Computed values

Q: What does rev-vdW-DF2 with spin-orbit coupling give for a MoS2 multilayer of 6 layers in the AbA BcB CaC BcB CaC BcB stacking order (stacking sequence read from the bottom up, capital letters denote anions) (remark: not checked against measurements)?
A: The layer-projected weight of the valence band maximum (VBM) on layer 6 from the bottom is 4 %, the CBM energy at 0.56 of the distance from Γ to K, referenced to the top-surface vacuum level is -4.589 eV, the CBM weight on layer 1 from the bottom is 15 %, the CBM weight on layer 2 from the bottom is 24 %, the CBM weight on layer 3 from the bottom is 22 % and the CBM weight on layer 4 from the bottom is 24 %.